Computed values

amorphous-phase Co50Ti50 (MQ structure, ferromagnetic initial magnetization) was studied in DFT-PBEsol (remark: a learned potential made the glass), where its shortest distance from Co to the nearest Co equals 2.22 Å, its shortest distance from Co to the nearest Ti equals 2.11 Å and its shortest distance from Ti to the nearest Ti equals 2.54 Å.